oxygen vacancy with 2 incorporated fluorine atoms near the interface of amorphous Al$_2$O$_3$ on amorphous InGaZnO$_4$, within non-crystalline InGaZnO$_4$, 2.5 Å from interface no. 2
functional: HSE06 hybrid DFT
remark: one site in one model; a nearby site is lower; a lower state of another sort isn't counted; a lower structure may be missing; not checked against measurements
F binding energy, positive when bound, referenced to 2 separate F_i 6.3 Å into a-InGaZnO$_4$, E$_F$ at the VBM of a-InGaZnO$_4$: 2.42 eV
binding energy of 2 F atoms relative to separate interstitials 6.3 Å into amorphous InGaZnO$_4$ (positive if bound), Fermi level in the middle of the amorphous InGaZnO$_4$ band gap: 2.42 eV